Simulation summary

WMo2STe3Se2 (Cm, No. 8), biaxial ε∥ = +3%, (001) plane; rev-vdW-DF2; elastic strain energy: 22.01 meV atom⁻¹; avg. in-plane stress (+ = tension): 4.757 GPa
CdHgSeTe (R3m), +1% biaxial strain in the (0001) plane; DFT-PBEsol; elastic strain energy: 1.516 meV atom⁻¹; avg. in-plane stress (+ = tension): 0.765 GPa
InAlMo2O8 (P-3m1, No. 164), +1% biaxial (0001) strain at constant perpendicular cell length; TPSS; elastic strain energy: 1.380 meV atom⁻¹; avg. in-plane stress (+ = tension): 1.704 GPa
TiAu4 (I4/m, No. 87), biaxial ε∥ = +1.6%, (110) plane; r2SCAN+D3(BJ)-ATM; elastic strain energy: 4.965 meV atom⁻¹; avg. in-plane stress (+ = tension): 2.908 GPa
CdAlSbSe (R3m), -1% biaxial strain in the (0001) plane; DFT-r2SCAN; elastic strain energy: 1.899 meV atom⁻¹; avg. in-plane stress (+ = tension): -1.064 GPa
Cu2GeSSe2 (Cmc21), +1.2% biaxial strain in the (010) plane; MACE-MPA-0 (machine-learned potential); elastic strain energy: 1.847 meV atom⁻¹; avg. in-plane stress (+ = tension): 1.162 GPa
K2Te (potassium telluride) (Fm-3m, No. 225), ε_[001] = +3%, uniaxial; PET-MAD-S 1.6 (machine-learned potential); elastic strain energy: 2.525 meV atom⁻¹; tension-positive uniaxial stress: 0.615 GPa
In3GaP3As (Pm, No. 6), biaxial ε∥ = -1.5%, (001) plane; TM; elastic strain energy: 4.658 meV atom⁻¹; avg. in-plane stress (+ = tension): -1.929 GPa